{"compound": "CdMg3Te4", "space_group": "No. 215", "system": "platinum interstitial defect (Pt(i)), alloy with ordered site occupancies", "method": "DD-RSH-CAM", "distance from the Pt atom to its nearest neighbour, Te (charge +2) [Å]": 2.47, "distance from the Pt atom to its nearest neighbour, Te (charge +1) [Å]": 2.52, "distance from the Pt atom to its nearest neighbour, Te (charge 0) [Å]": 2.70, "distance from the Pt atom to its nearest neighbour, Mg (charge -1) [Å]": 2.60}
{"compound": "BiSbTe3", "space_group": "P2/m", "system": "Pt on Sb's site, an ordered alloy", "method": "DD-RSH-CAM", "distance from the Pt atom to its nearest neighbour, Te (charge +1) [Å]": 2.72, "displacement of the Pt atom from the lattice site (charge +1) [Å]": 0.28, "distance from the Pt atom to its nearest neighbour, Te (charge -1) [Å]": 2.65, "displacement of the Pt atom from the lattice site (charge -1) [Å]": 0.28}